Simulation summary

Task: estimate the r²SCAN+rVV10 result for a film of silica (100) [P41212] on cubic aluminum (110) (remark: this method missed its lab check).
Answer: static permittivity of the film's bulk crystal along the normal 4.10 and electronic permittivity of the film's bulk crystal along the normal 2.25

Task: estimate the r²SCAN+rVV10 result for P3221 SiO2(10-10) on P63mc MoN(11-20) (remark: this method missed its lab check).
Answer: static permittivity of the film's bulk crystal along the normal 4.51 and electronic permittivity of the film's bulk crystal along the normal 2.43

Task: estimate the r²SCAN+rVV10 result for R-3c AlF3(01-12) on Im-3m Ta(110) (remark: this method missed its lab check).
Answer: static permittivity of the film's bulk crystal along the normal 4.84 and electronic permittivity of the film's bulk crystal along the normal 1.98

Task: estimate the r²SCAN+rVV10 result for a film of cubic magnesium aluminate (100) on cubic aluminum (100) (remark: this method missed its lab check).
Answer: static permittivity of the film's bulk crystal along the normal 7.88 and electronic permittivity of the film's bulk crystal along the normal 2.94

Task: estimate the r²SCAN+rVV10 result for Pca21 ZrO2(100) on Im-3m Ta(100) (remark: this method missed its lab check).
Answer: static permittivity of the film's bulk crystal along the normal 21.5 and electronic permittivity of the film's bulk crystal along the normal 4.96

Task: estimate the r²SCAN+rVV10 result for a film of cubic zirconia (111) (distorted by relaxation) on graphene (remark: this method missed its lab check).
Answer: static permittivity of the film's bulk crystal along the normal 37.8 and electronic permittivity of the film's bulk crystal along the normal 5.33

Task: estimate the r²SCAN+rVV10 result for a film of hexagonal boron nitride (0001) on cubic niobium nitride (100) (remark: this method missed its lab check).
Answer: static permittivity of the film's bulk crystal along the normal 3.34 and electronic permittivity of the film's bulk crystal along the normal 2.77

Q: What does r²SCAN+rVV10 give for a film of hexagonal beryllium oxide (10-10) on cubic aluminum (100) (remark: this method missed its lab check)?
A: The static permittivity of the film's bulk crystal along the normal is 6.71 and the electronic permittivity of the film's bulk crystal along the normal is 2.95.

Q: What does r²SCAN+rVV10 give for I-42m Zr3GeO8(101) on P63/mmc Ti(0001) (remark: this method missed its lab check)?
A: The static permittivity of the film's bulk crystal along the normal is 24.4 and the electronic permittivity of the film's bulk crystal along the normal is 4.86.

Q: What does r²SCAN+rVV10 give for Pnma SrHfO3(010) on Fm-3m Au(100) (remark: this method missed its lab check)?
A: The static permittivity of the film's bulk crystal along the normal is 29.0 and the electronic permittivity of the film's bulk crystal along the normal is 4.09.

Task: estimate the r²SCAN+rVV10 result for a film of trigonal germanium dioxide (10-10) on tetragonal dimolybdenum nitride (101) (remark: this method missed its lab check).
Answer: static permittivity of the film's bulk crystal along the normal 6.02 and electronic permittivity of the film's bulk crystal along the normal 2.99

Task: estimate the r²SCAN+rVV10 result for a film of cubic boron nitride (110) on cubic platinum (100) (remark: this method missed its lab check).
Answer: static permittivity of the film's bulk crystal along the normal 6.94 and electronic permittivity of the film's bulk crystal along the normal 4.47